{"compound": "beta-GaS", "space_group": "P63/mmc", "method": "r²SCAN+rVV10", "net spin moment [μB per atom]": 0.00}
{"compound": "tetragonal CeCo9Ge4", "space_group": "I4/mcm", "method": "DFT-r2SCAN", "remark": "the magnetic order is undecided", "net spin moment [μB per atom]": 0.99}
{"compound": "triclinic Pb2B2O5", "space_group": "P1", "method": "DFT-HSE06", "net spin moment [μB per atom]": 0.00}
{"compound": "trigonal Sc3Ir2Cu", "space_group": "P-3m1", "method": "DFT-r2SCAN", "net spin moment [μB per atom]": 0.00}
{"compound": "tetragonal Tm2Ru", "space_group": "I4/mcm", "method": "DFT-r2SCAN", "remark": "4f moments left out", "net spin moment [μB per atom]": 0.00}
{"compound": "monoclinic Pd3Bi2S2", "space_group": "C2/m", "method": "r²SCAN+rVV10", "net spin moment [μB per atom]": 0.00}
{"compound": "Fe9ZnGe2", "space_group": "P4/mmm", "method": "DFT-r2SCAN", "net spin moment [μB per atom]": 1.85}
{"compound": "tetragonal Ba7Bi3O2", "space_group": "I4/mmm", "method": "DFT-r2SCAN", "net spin moment [μB per atom]": 0.00}